Within GW (G₀W₀@PBE), CsPbBr2I in P4/mmm, tetragonal ((100) plane strained biaxially by -0.8%) is found to have a computed minimum direct energy gap of 2.008 eV. Within PBEsol, Li2WO4 in Fd-3m (+1.2% biaxial strain in the (001) plane) is found to have a computed minimum direct energy gap of 4.641 eV. RbZnF3 in Pm-3m, cubic (fixed RbCdF3 cell) was studied in GW (G₀W₀@PBEsol), where its computed minimum direct energy gap equals 6.801 eV. Within PBE, LaSi2TaO8 in I-4m2, tetragonal is found to have a computed minimum direct energy gap of 3.074 eV. GeSc2SeTe3 in Imm2, orthorhombic (external pressure of 3 GPa) was studied in r2SCAN, where its computed minimum direct energy gap equals 0.547 eV. Within HSE06@PBE, MgZnHf2O6 in R3 is found to have a computed minimum direct energy gap of 6.082 eV. ordered Si0.5Ge0.5 in Ama2, orthorhombic was studied in PBE0, where its computed minimum direct energy gap equals 1.738 eV. Within HSE06, K3CuCr2O8 in P-3m1 is found to have a computed minimum direct energy gap of 2.178 eV.